{"formula": "GdMgPd(202̄1) surface", "sg": "P6̄2m, #189", "xc": "r2SCAN", "surface formation energy [J/m2]": 1.09}